Calculated properties

compound  space group  theory  atomic volume [Å3/atom]
Bi1 Ir1 Rh1 Sb1  P3m1  DFT (PBEsol)  20.0